r²SCAN+rVV10 gives the reaction Al-O + H2S → Al-SH + H-O of one molecule with one Al-O bond in Al2O3 in the amorphous state (FS of the reaction at a single 1.77 Å bond chosen for low E_TS, 4 O around the attacked Al and 3 Al around the leaving O, its other bonds at 91° and 138° to this one) (remark: a learned potential made the glass; other bonds change too; the attacked bond doesn't fully break) a distance from the attacked Al to the leaving O of 1.89 Å, a distance from the attacked Al to the molecule's S of 2.47 Å, a distance from the molecule's S to the transferred H of 2.34 Å and a distance from the leaving O to the transferred H of 0.98 Å.